Simulation summary

Q: What does DFT-r2SCAN give for the Ti-on-Al substitutional defect at a CsCl-type RuAl Σ5 (310)[001] symmetric tilt CSL boundary (1.18 at/nm² of solute) (remark: not checked against measurements; the solute's site lies off the boundary plane)?
A: The segregation energy from the same sort of site in bulk RuAl (negative if bound) at the most stable site is 0.12 eV.